AlCo<sub>2</sub>Si<sub>2</sub> (space group P-3m1) by DFT-LDA -> density of states within about 0.4 eV of the Fermi energy 0.329 states/eV per atom
Co<sub>3</sub>MnB<sub>2</sub> (110) (space group Fmm2), thickness t = 7.2 Å by HSE03 (remark: doubtful: it includes the strain energy of another functional's geometry) -> surface formation energy 2.01 J/m2